{"compound": "N2O adsorbed on the Ru(0001) surface", "method": "detailed balance with unit sticking on optB88-vdW//rev-vdW-DF2", "remark": "the same calculation in rev-vdW-DF2 missed its lab check on binding energies; some starts fell apart, so it may be short-lived", "log10(k_des/s⁻¹) at 200 °C": 3.7, "log10(k_des/s⁻¹) at 300 °C": 5.9, "log10(k_des/s⁻¹) at 400 °C": 7.5}
{"compound": "MoH2(EtCp)2 adsorbed on Mo(110)", "method": "detailed balance with unit sticking on optB88-vdW//rev-vdW-DF2", "remark": "the same calculation in rev-vdW-DF2 missed its lab check on binding energies", "log10(k_des/s⁻¹) at 200 °C": -31.9, "log10(k_des/s⁻¹) at 300 °C": -23.1, "log10(k_des/s⁻¹) at 400 °C": -17.0}
{"compound": "WOCl4 adsorbate on the silicon-terminated (112) face of tetragonal-phase WSi2", "method": "detailed balance with unit sticking on RPBE//rev-vdW-DF2", "remark": "the same calculation in rev-vdW-DF2 missed its lab check on binding energies; some starts fell apart, so it may be short-lived", "log10(k_des/s⁻¹) at 200 °C": 9.4, "log10(k_des/s⁻¹) at 300 °C": 10.8, "log10(k_des/s⁻¹) at 400 °C": 11.7}
{"compound": "N/Ti-terminated TiN(100) with adsorbed cyclo-CH2CH2CH2CH2CH2CH2", "method": "detailed balance with unit sticking on r²SCAN+rVV10//rev-vdW-DF2", "remark": "the same calculation in rev-vdW-DF2 missed its lab check on binding energies", "log10(k_des/s⁻¹) at 200 °C": 9.6, "log10(k_des/s⁻¹) at 300 °C": 10.5, "log10(k_des/s⁻¹) at 400 °C": 11.1}
{"compound": "CH3CH(CH3)NC(CH3)NC(CH3)CH3 adsorbed on Ni-terminated δ-Ni2Si(100) (axes b < a < c)", "method": "detailed balance with unit sticking on rev-vdW-DF2", "remark": "this method missed its lab check on binding energies", "log10(k_des/s⁻¹) at 200 °C": -5.5, "log10(k_des/s⁻¹) at 300 °C": -1.1, "log10(k_des/s⁻¹) at 400 °C": 2.0}
{"compound": "C2H2(ads) on NiSi(111) with Ni/Si termination", "method": "detailed balance with unit sticking on r²SCAN+rVV10//rev-vdW-DF2", "remark": "the same calculation in rev-vdW-DF2 missed its lab check on binding energies", "log10(k_des/s⁻¹) at 200 °C": -15.7, "log10(k_des/s⁻¹) at 300 °C": -9.9, "log10(k_des/s⁻¹) at 400 °C": -5.9}
{"compound": "SiH3CH3 adsorbed on the W(110) surface", "method": "detailed balance with unit sticking on rev-vdW-DF2", "remark": "this method missed its lab check on binding energies", "log10(k_des/s⁻¹) at 200 °C": -13.6, "log10(k_des/s⁻¹) at 300 °C": -8.3, "log10(k_des/s⁻¹) at 400 °C": -4.7}
{"compound": "NH3 adsorbed on the Rh(111) surface", "method": "detailed balance with unit sticking on RPBE//rev-vdW-DF2", "remark": "the same calculation in rev-vdW-DF2 missed its lab check on binding energies", "log10(k_des/s⁻¹) at 200 °C": 10.1, "log10(k_des/s⁻¹) at 300 °C": 11.0, "log10(k_des/s⁻¹) at 400 °C": 11.6}